## Hg3CdSe4 in Pmn21
r2SCAN+rVV10 results
magnetic moment: 0.00 μB per atom

## trigonal molybdenum sulfide selenide (MoSeS) in P-3m1
r2SCAN+rVV10 results
magnetic moment: 0.00 μB per atom

## tetragonal MgCu2SiTe4 in I-4
r2SCAN+rVV10 results
magnetic moment: 0.00 μB per atom

## monoclinic SnHgAg2Se2S2 in Pc
DFT-HSE06 results
magnetic moment: 0.00 μB per atom

## GdVF6 in Fm-3m
r2SCAN+U results
remark: the magnetic order is undecided
magnetic moment: 0.62 μB per atom

## cubic TcZr31N32 in Pm-3m
DFT-PBEsol results
magnetic moment: 0.00 μB per atom

## rhombohedral Ga6ZnLi3 in R-3m
r2SCAN+rVV10 results
magnetic moment: 0.00 μB per atom

## monoclinic GeW7Si16O48 in C2
r2SCAN+U results
remark: the magnetic order is undecided
magnetic moment: 0.19 μB per atom

## jeppeite (potassium hexatitanate) in C2/m
HSEsol results
magnetic moment: 0.00 μB per atom

## cubic CdCa26O27 in Fm-3m
r2SCAN0 results
magnetic moment: 0.00 μB per atom

## orthorhombic Al2Th2C3 in Pnnm
DFT-r2SCAN results
magnetic moment: 0.00 μB per atom

## Bi2InS4I in C2/m
r2SCAN+rVV10 results
magnetic moment: 0.00 μB per atom